Simulation summary

Within HSE06 hybrid DFT, Al$_3$GaPSb$_3$ (11$\bar{2}$0) [R3m] (6.4 Å thick) is found to have a conduction band minimum below the vacuum level of 4.74 eV.
Within r2SCAN meta-GGA, CoFeTa$_4$ (1 0 0) [I422] (12.1 Å thick) is found to have a mean nearest-neighbour distance of 2.514 Å, a distance between the top and bottom atomic planes of the slab of 10.58 Å and a shortest interatomic distance of 2.403 Å.
An O-for-N substitution (site 1 of 2) in In$_4$N$_2$PAs [P1] (1 in every 8 substituted) was studied in vdW-DF-cx, where its density of states within about 0.4 eV of the Fermi energy equals 0.124 states/eV per atom.
A Sb-for-Te substitution in HgCdMg$_2$Te$_4$ [I$\bar{4}$] (1 in every 16 substituted) was studied in WC (remark: doubtful: it includes the strain energy of another functional's geometry), where its substitution energy equals 1.71 eV.
Within rVV10, a sheet of BiSbSe2Te [P21/m] (1 layer) is found to have a conduction band minimum below the vacuum level of 5.00 eV.
Within mBEEF, a P-for-As substitution (site 2 of 5) in BeAs$_2$ [C2/c] (1 in every 16 substituted) is found to have a substitution energy of 0.00 eV.
AlVF$_5$ (0 0 1) [Immm] (11.3 Å thick) was studied in GAM, where its E$_{vac}$ − E$_{VBM}$ equals 5.90 eV.
An As-for-Se substitution in Pb$_4$S$_3$Se [P$\bar{1}$] (1 in every 4 substituted) was studied in r2SCAN meta-GGA (remark: doubtful), where its total spin magnetic moment of the cell equals 0.166 Bohr magnetons and its largest atomic spin magnetic moment equals 0.027 Bohr magnetons.
Within r2SCAN meta-GGA, CaMnF5 [C2/c] (remark: not the ground state) is found to have a cell parameter a of 8.991 Å, a unit-cell parameter b of 6.403 Å and a lattice parameter c of 7.833 Å.
Within rSCAN, a 2D sheet of SiSe$_2$ [P$\bar{4}$m2] (1L nanosheet) is found to have a conduction-band effective mass of 0.24 m₀.
Within DFT (PBEsol), a neutral Ga-site vacancy (site 4 of 6) in Al$_2$Ga$_6$NP$_7$ [Pm] (periodic cell with 32 atoms) is found to have a calculated energy of the lowest unoccupied state relative to the highest occupied state of 0.000 eV.
The (11-20) surface of Sr2PdAl [R3m] (8.7 Å film) was studied in HSE06 hybrid DFT (remark: doubtful), where its density of states within about 0.2 eV of the Fermi energy equals 0.813 states/eV per atom.
Within PBEsol+D3(BJ), a neutral Cu interstitial in RbAuC2 [P4/mmm] (32-atom cell) (remark: doubtful) is found to have a total spin magnetic moment of the cell of 0.183 Bohr magnetons and a largest atomic spin magnetic moment of 0.019 Bohr magnetons.
Al$_4$GaCo$_5$ (1 1 0) [P4/mmm] (8.0 Å thick) was studied in PET-OMat-S (machine-learned potential), where its surface energy per unit area equals 1.93 J/m^2.
RhSb3Se6S2 [C2/m] was studied in SevenNet-0 (machine-learned potential) (remark: doubtful: it includes the strain energy of another functional's geometry), where its heat of formation equals -0.21 eV per atom.
Within HSE06 hybrid DFT, Al$_2$GaIn$_7$P$_6$As$_4$ [C2] is found to have an enthalpy of mixing ΔH$_{mix}$ from the I$\bar{4}$m2 end members In$_4$AlP$_3$As$_2$ and Ga$_4$AlP$_3$As$_2$ of 5.207 meV atom⁻¹.
Within r2SCAN+SOC, Mo$_{10}$NbTa [C2/m] is found to have a density of states within about 0.4 eV of the Fermi energy of 0.518 states/eV per atom and an enthalpy of mixing ΔH$_{mix}$ from the P$\bar{3}$m1 end members TaMo$_5$ and NbMo$_5$ of 0.092 meV atom⁻¹.
Within PET-OMat-S+D3(BJ) (machine-learned potential), a Ca-for-Ti substitution in cubic TiS$_2$ (1 in every 16 substituted) is found to have a substitution energy of 1.39 eV.
Within HSEsol, Y$_3$Se$_2$ (10$\bar{1}$0) [R$\bar{3}$c] (7.9 Å thick) (remark: doubtful: it includes the strain energy of another functional's geometry) is found to have a surface energy per unit area of 1.00 J/m^2.
Within DFT (PBEsol), Al$_2$Cu$_3$Co [C2/m] is found to have a cell parameter a of 4.572 Å, a unit-cell parameter b of 2.641 Å, a lattice parameter c of 12.33 Å, a crystal density of 6.771 g/cm3, a mean nearest-neighbour distance of 2.545 Å and a mean separation ⟨d⟩ between cobalt and its 12 closest neighbors of 2.577 Å.
Within DFT (PBEsol), an Ir-for-Co substitution (site 1 of 2) in Co$_2$YLa [C2] (1 in every 14 substituted) (remark: doubtful: it relaxed to a cell whose proportions differ from the given one's by over 8%) is found to have a density of states within about 0.4 eV of the Fermi energy of 1.151 states/eV per atom.
Within OFR2, CuRhYLa [F$\bar{4}$3m] (remark: doubtful: it includes the strain energy of another functional's geometry) is found to have a heat of formation of -0.43 eV per atom.
AgCoY$_2$ (1 1 0) [P4/mmm] (7.1 Å thick) was studied in HSE06 hybrid DFT (remark: doubtful), where its density of states within about 0.2 eV of the Fermi energy equals 0.540 states/eV per atom.
Within HSE06 hybrid DFT, a Sc-for-Ti substitution in γ-CuTi-type AgTi (1 in every 16 substituted) (remark: doubtful: it includes the strain energy of another functional's geometry) is found to have a substitution energy of 0.09 eV.
A Zr-for-Ca substitution (next to 12 Au and 2 Ca) in BiAu$_3$Ca$_2$ [P6/mmm] (1 in every 12 substituted) was studied in r2SCAN meta-GGA (remark: doubtful), where its substitution energy equals 0.82 eV.
A (100)-cut slab of Zn$_2$Pd$_3$Pt$_2$ (roughly 13 angstroms thick, using the ordered phase's crystallographic axes) was studied in DFT (PBEsol), where its workfunction equals 4.87 eV.
TaTiGe [I4/mmm] was studied in MGGAC, where its density of states within about 0.2 eV of the Fermi energy equals 0.495 states/eV per atom.
Within HSE12, SnGe$_5$ [P6$_3$mc] is found to have a calculated energy of the lowest unoccupied state relative to the highest occupied state of 0.049 eV.
A Si-for-In substitution in In$_2$Ba$_4$O [I4$_1$/amd] (1 in every 8 substituted) was studied in r2SCAN meta-GGA, where its lattice parameter c equals 31.10 Å and its relative change in volume per atom equals -0.350 %.
A neutral Al-site vacancy in AlGaFe$_2$ [P4/mmm] (32 atoms per supercell, pure elements as reference) was studied in DFT (PBEsol), where its ΔE$_f$ equals 2.59 eV.
AuPdPtTi [I$\bar{4}$m2] was studied in r2SCAN meta-GGA, where its mean atomic volume equals 15.5 Å³ per atom.
A neutral Y-on-Rh antisite in RhY$_2$Si$_2$ [C2/m] (periodic cell with 30 atoms) was studied in DFT (PBEsol), where its density of states within about 0.4 eV of the Fermi energy equals 0.647 states/eV per atom.